{"formula": "ZrPtO4", "sg": "I41md", "case": "on the lattice of TiPtO4", "xc": "SevenNet-l3i5 (machine-learned potential)", "softest optical mode frequency at q = 0 (negative if unstable) [cm⁻¹]": -146.2}
{"formula": "Ca3PCl3", "sg": "Pm", "case": "on the lattice of Cd3PCl3", "xc": "r2SCAN meta-GGA", "average nearest-neighbor distance [Å]": 2.631, "average of the 4 shortest interatomic distances from the Ca site [Å]": 2.656}
{"formula": "lead nickel fluoride (Pb2NiF6)", "sg": "P-3", "xc": "DFT-LDA", "computed band-gap energy [eV]": 0.9}
{"formula": "lithium gallium ditelluride", "sg": "R-3m", "xc": "r2SCAN meta-GGA", "volume per atom [Å³/atom]": 25}